First-principles data

| Compound | Symmetry | Method | Result |
|---|---|---|---|
| Mn5W(PO4)6 | P1 | r²SCAN+U | electron density of states mass 2.9 m_e; effective density of conduction states at 300 K 1.3e+20 per cm³; distance to the next conduction band of its spin 0.37 eV; distance to the conduction bottom of the other spin 0.82 eV; hole mass 21 m_e; hole density of states mass 10 m_e |
| Na2HfSi4O11 | C2/c, monoclinic | r2SCAN meta-GGA | electron density of states mass 0.52 m_e; effective density of conduction states at 300 K 9.4e+18 per cm³; distance to the next conduction band 1.05 eV; hole mass 6.3 m_e; hole density of states mass 6.4 m_e; effective density of valence states at 300 K 4e+20 per cm³ |
| Rb7O2Cl3 | I4/mmm | r²SCAN+rVV10 | electron density of states mass 0.46 m_e; effective density of conduction states at 300 K 7.8e+18 per cm³; distance to the next conduction band 0.87 eV; hole mass 1.5 m_e; hole density of states mass 5.1 m_e; effective density of valence states at 300 K 2.9e+20 per cm³ |
| K3Na3CuBr8 | C2/m, monoclinic | r²SCAN+rVV10 | electron density of states mass 4.4 m_e; effective density of conduction states at 300 K 2.4e+20 per cm³; distance to the next conduction band of its spin 3.24 eV; hole mass 5.2 m_e; hole density of states mass 6.6 m_e; effective density of valence states at 300 K 4.3e+20 per cm³ |
| I-Cu2WS4 | - | r²SCAN+rVV10 | electron density of states mass 1.9 m_e; effective density of conduction states at 300 K 6.5e+19 per cm³; distance to the next conduction band 0.07 eV; hole mass 1.3 m_e; hole density of states mass 2.1 m_e; effective density of valence states at 300 K 7.4e+19 per cm³ |
| Rb2OsO2F4 | C2/m, monoclinic | r2SCAN meta-GGA | electron density of states mass 11 m_e; effective density of conduction states at 300 K 9.2e+20 per cm³; distance to the next conduction band 0.07 eV; hole mass 16 m_e; hole density of states mass 26 m_e; effective density of valence states at 300 K 3.4e+21 per cm³ |
| RbLi2ScCl6 | R-3, rhombohedral | r²SCAN+rVV10 | electron density of states mass 16 m_e; effective density of conduction states at 300 K 1.6e+21 per cm³; distance to the next conduction band 0.01 eV; hole mass 3.7 m_e; hole density of states mass 8.5 m_e; effective density of valence states at 300 K 6.2e+20 per cm³ |
| LiCoRuF6 | P-31c, trigonal | r²SCAN+U | electron density of states mass 8.8 m_e; effective density of conduction states at 300 K 6.5e+20 per cm³; distance to the next conduction band of its spin 0.00 eV; distance to the conduction bottom of the other spin 1.29 eV; hole mass 20 m_e; hole density of states mass 20 m_e |
| PbS3O10 | Pbcn, orthorhombic | r2SCAN meta-GGA | electron density of states mass 3.0 m_e; effective density of conduction states at 300 K 1.3e+20 per cm³; distance to the next conduction band 0.00 eV; hole mass 18 m_e; hole density of states mass 17 m_e; effective density of valence states at 300 K 1.8e+21 per cm³ |
| AgHfF6 | Fm-3m, cubic | r2SCAN meta-GGA | electron density of states mass 1.1 m_e; effective density of conduction states at 300 K 2.9e+19 per cm³; hole mass 1.3 m_e; hole density of states mass 4.2 m_e; effective density of valence states at 300 K 2.1e+20 per cm³; distance to the next valence band of its spin 1.18 eV |
| Na2Co(CO3)2 | P-1, triclinic | r²SCAN+U | electron density of states mass 22 m_e; effective density of conduction states at 300 K 2.7e+21 per cm³; distance to the next conduction band of its spin 0.63 eV; hole mass 3.8 m_e; hole density of states mass 3.9 m_e; effective density of valence states at 300 K 1.9e+20 per cm³ |
| CaMnP2O7 | P21/c, monoclinic | r²SCAN+U | electron density of states mass 0.51 m_e; effective density of conduction states at 300 K 9.2e+18 per cm³; distance to the next conduction band of its spin 0.56 eV; hole density of states mass 14 m_e; effective density of valence states at 300 K 1.4e+21 per cm³; distance to the next valence band of its spin 0.13 eV |
| CmFeAsO | P4/nmm, tetragonal | r2SCAN meta-GGA | electron density of states mass 5.6 m_e; effective density of conduction states at 300 K 3.3e+20 per cm³; distance to the next conduction band of its spin 0.00 eV; hole mass 0.71 m_e; hole density of states mass 1.0 m_e; effective density of valence states at 300 K 2.6e+19 per cm³ |
| KSrPO4 | Pnma, orthorhombic | r2SCAN meta-GGA | electron density of states mass 0.48 m_e; effective density of conduction states at 300 K 8.3e+18 per cm³; distance to the next conduction band 1.13 eV; hole mass 4.1 m_e; hole density of states mass 4.7 m_e; effective density of valence states at 300 K 2.6e+20 per cm³ |
| RbCdInBr6 | P312, trigonal | r²SCAN+rVV10 | electron density of states mass 0.58 m_e; effective density of conduction states at 300 K 1.1e+19 per cm³; distance to the next conduction band 1.14 eV; hole mass 5.2 m_e; hole density of states mass 18 m_e; effective density of valence states at 300 K 1.9e+21 per cm³ |
| N-Nb2O5 | C2/m, monoclinic | r2SCAN meta-GGA | electron density of states mass 0.82 m_e; effective density of conduction states at 300 K 1.9e+19 per cm³; distance to the next conduction band 0.11 eV; hole mass 11 m_e; hole density of states mass 9.7 m_e; effective density of valence states at 300 K 7.5e+20 per cm³ |
| CuScSnS3 | P21/m, monoclinic | r2SCAN meta-GGA | electron density of states mass 1.3 m_e; effective density of conduction states at 300 K 3.6e+19 per cm³; distance to the next conduction band 0.32 eV; hole mass 0.74 m_e; hole density of states mass 0.78 m_e; effective density of valence states at 300 K 1.7e+19 per cm³ |
| RbIn2TiBr6 | P-1 | r²SCAN+U+rVV10 | electron density of states mass 2.7 m_e; effective density of conduction states at 300 K 1.1e+20 per cm³; distance to the next conduction band of its spin 0.01 eV; distance to the conduction bottom of the other spin 0.63 eV; hole mass 1.8 m_e; hole density of states mass 1.3 m_e |
| BeAl2Se4 | I-4, tetragonal | r2SCAN meta-GGA | electron density of states mass 0.46 m_e; effective density of conduction states at 300 K 7.7e+18 per cm³; distance to the next conduction band 0.00 eV; hole mass 0.88 m_e; hole density of states mass 4.4 m_e; effective density of valence states at 300 K 2.3e+20 per cm³ |
| MnRh2Te4 | Fd-3m, cubic | r²SCAN+rVV10 | electron density of states mass 2.3 m_e; effective density of conduction states at 300 K 9e+19 per cm³; distance to the next conduction band of its spin 0.00 eV; hole mass 3.5 m_e; hole density of states mass 15 m_e; effective density of valence states at 300 K 1.4e+21 per cm³ |
| C18H15N5O | P-1, triclinic | r²SCAN+rVV10 | electron density of states mass 5.9 m_e; effective density of conduction states at 300 K 3.6e+20 per cm³; distance to the next conduction band 0.01 eV; hole mass 25 m_e; hole density of states mass 11 m_e; effective density of valence states at 300 K 9e+20 per cm³ |
| N2SeS2O2 | C2/c, monoclinic | r²SCAN+rVV10 | electron density of states mass 8.5 m_e; effective density of conduction states at 300 K 6.2e+20 per cm³; distance to the next conduction band 0.00 eV; hole mass 1.4 m_e; hole density of states mass 1.6 m_e; effective density of valence states at 300 K 4.9e+19 per cm³ |
| K4IBr2Cl | Imma, orthorhombic | r²SCAN+rVV10 | electron density of states mass 0.39 m_e; effective density of conduction states at 300 K 6.1e+18 per cm³; distance to the next conduction band 0.96 eV; hole mass 2.4 m_e; hole density of states mass 4.1 m_e; effective density of valence states at 300 K 2.1e+20 per cm³ |
| Cs2CeCu2Se4 | C2/m, monoclinic | r²SCAN+rVV10 | electron density of states mass 22 m_e; effective density of conduction states at 300 K 2.6e+21 per cm³; distance to the next conduction band 0.00 eV; hole mass 1.4 m_e; hole density of states mass 4.3 m_e; effective density of valence states at 300 K 2.3e+20 per cm³ |
| SrCaMgF6 | P-31c, trigonal | r2SCAN meta-GGA | electron density of states mass 0.57 m_e; effective density of conduction states at 300 K 1.1e+19 per cm³; distance to the next conduction band 1.43 eV; hole mass 18 m_e; hole density of states mass 32 m_e; effective density of valence states at 300 K 4.5e+21 per cm³ |
| NaTlAc2Te4 | P2/m, monoclinic | r²SCAN+rVV10 | electron density of states mass 1.3 m_e; effective density of conduction states at 300 K 3.5e+19 per cm³; distance to the next conduction band 0.00 eV; hole mass 0.37 m_e; hole density of states mass 0.36 m_e; effective density of valence states at 300 K 5.5e+18 per cm³ |
| CoSbP | P21/c, monoclinic | r2SCAN meta-GGA | electron density of states mass 1.4 m_e; effective density of conduction states at 300 K 4.2e+19 per cm³; distance to the next conduction band 0.00 eV; hole mass 0.38 m_e; hole density of states mass 0.80 m_e; effective density of valence states at 300 K 1.8e+19 per cm³ |
| CdScNpO6 | P-31c, trigonal | r2SCAN meta-GGA | electron density of states mass 29 m_e; effective density of conduction states at 300 K 3.9e+21 per cm³; distance to the next conduction band 0.00 eV; hole mass 2.3 m_e; hole density of states mass 5.9 m_e; effective density of valence states at 300 K 3.6e+20 per cm³ |
| C10H14NO5P | P21, monoclinic | r²SCAN+rVV10 | electron density of states mass 1.7 m_e; effective density of conduction states at 300 K 5.4e+19 per cm³; distance to the next conduction band 0.51 eV; hole mass 1.7 m_e; hole density of states mass 2.6 m_e; effective density of valence states at 300 K 1.1e+20 per cm³ |
| RbK2OF | P21/m | r2SCAN meta-GGA | electron density of states mass 0.56 m_e; effective density of conduction states at 300 K 1.1e+19 per cm³; distance to the next conduction band 2.39 eV; hole mass 8.0 m_e; hole density of states mass 10 m_e; effective density of valence states at 300 K 8e+20 per cm³ |
| Tl(NO3)3·3H2O | R-3, rhombohedral | r²SCAN+rVV10 | electron density of states mass 1.2 m_e; effective density of conduction states at 300 K 3.4e+19 per cm³; distance to the next conduction band 0.35 eV; hole mass 32 m_e; hole density of states mass 26 m_e; effective density of valence states at 300 K 3.3e+21 per cm³ |
| C11H14Ag2I3NS2 | P-1, triclinic | r²SCAN+rVV10 | electron density of states mass 7.9 m_e; effective density of conduction states at 300 K 5.6e+20 per cm³; distance to the next conduction band 0.01 eV; hole mass 3.9 m_e; hole density of states mass 6.2 m_e; effective density of valence states at 300 K 3.8e+20 per cm³ |